Simulation summary

formula, space group, case, theory, remark, result, experiment
MoSTe, Pmmn, "two-dimensional (2D) nanosheet, 2-layer stack", r2SCAN+D3(BJ)-ATM, -, valence band maximum below the vacuum level 5.2 eV, -
VMoS3Se, Pm, -, r2SCAN+D3(BJ), -, volume per atom 18 A^3/atom, -
Ga2CrTi2, P4/mbm, -, TM, -, ΔH_f -0.3 eV per atom, -
HfTeSe4, C2/m, "two-dimensional (2D) nanosheet, 1L nanosheet", r2SCAN, -, electron affinity 4.6 eV, -
MnBiS2Br, C2/m, "neutral Bi-on-S antisite (3-fold site), 30-atom cell, from the pure elements", HSE06, not the ground state; doubtful: it includes the strain energy of another functional's geometry, formation energy E_f 2.5 eV, -
ScCo4Sb2, P42/mnm, "(100) surface, 7.3 Å film", PBEsol, -, D(E) averaged from about 0.2 eV below to about 0.2 eV above E_F 1.148 states/eV per atom; DOS spin polarization near E_F -56.25 %; max. atomic spin moment m_s 1.724 μ_B, -
SnCd2S2Se, P3m1, -, PET-OMat-S (machine-learned potential), -, B_0 58 GPa, -
In3Ru2Sc3, P-62m, -, r2SCAN, -, unit-cell edge length a 7.440 Å; length of lattice vector c 3.282 Å, -
Pd5RuGeSi2, Amm2, -, PBEsol, -, lowest optical-branch frequency at the BZ center (negative for an imaginary mode) 36.72 1/cm, -
Zn4Ag4TaSc7, C2/m, two widely spaced dopants, BEEF-vdW, -, D(E) averaged from about 0.4 eV below to about 0.4 eV above E_F 0.953 states/eV per atom, -
PbC4O4, I41/amd, "neutral C vacancy (3-fold site), 36 atoms per supercell, pure elements as reference", HSE06, -, formation energy E_f 1.8 eV, -
Mg5Sr, P4/mmm, "neutral Mg vacancy (site 2 of 3), periodic cell with 54 atoms", r2SCAN, -, average outward displacement of the defect's nearest neighbors -0.217 Å; largest atomic shift in the host crystal 0.241 Å, -
BaCdBiF, P4/nmm, "(100) surface, 9.3 Å film", HISS+SOC, -, valence band maximum below the vacuum level 3.0 eV, -
InTe, I4/mcm, "substitutional Y on the In site (4-fold site), sublattice concentration 1/16", r2SCAN, -, energy of substitution -2.3 eV, -
InHg2Se, C2/m, "(010) slab, t_film = 10.2 Å", PBEsol, -, mean NN distance 2.780 Å; slab thickness between the outermost nuclei 8.609 Å; min. internuclear distance 2.539 Å, -
MgGaAlSe2STe, P1, -, HSE06, -, "Hill shear modulus 20.31 GPa; VRH Young's modulus 51.57 GPa; E_mix (ref. MgGaAlSe3Te and MgGaAlS3Te, both P1) 2.199 meV per atom; Poisson's ratio (Hill) 0.270; v_L (polycrystal) 4.034 km/s; S-wave velocity of the polycrystalline material 2.266 km/s", -
HfAg2BaSe4, I222, -, optB88-vdW, -, calculated E_g^dir 1.293 eV, -
Sn2CdTe3, I4/mmm, "(100) slab, t_film = 4.4 Å", HSE06, doubtful: this k-mesh is coarse for a metal, valence band maximum below the vacuum level 5.2 eV, -
CuAgO2, P21/c, "(010) slab, t_film = 6.5 Å", r2SCAN+D4+SOC, -, electron affinity 5.1 eV, -
Mo2K2O7, P-1, "substitutional F on the O site (site 3 of 7), sublattice concentration 1/28", r2SCAN, -, net μ_spin per cell 1 μ_B; max. atomic spin moment m_s 0.495 μ_B, -
calcite-type FeBO3, R-3c, "neutral B-on-Fe antisite, periodic cell with 40 atoms", PBEsol+DMFT, -, maximum long-time d-shell magnetic moment in the paramagnetic phase 4.728 μ_B; maximum short-time (τ = 0) d-shell moment 4.752 μ_B, -
Zn3Ca5, Fmmm, "substitutional Ag on the Zn site (site 2 of 3), sublattice concentration 1/12", AM05, -, D(E) averaged from about 0.4 eV below to about 0.4 eV above E_F 0.888 states/eV per atom, -
TaSn4S5Se5, Cm, -, r2SCAN+D3(BJ), -, D(E) averaged from about 0.4 eV below to about 0.4 eV above E_F 0.127 states/eV per atom, -
Au2Cu3, R-3m, "(0001) surface, 3.6 Å film", HSE12, doubtful: it includes the strain energy of another functional's geometry, γ_surf 1.3 J m⁻², Cu0.6Au0.4 (alloy): mean surface energy = 0.93 J/m² (1123 K)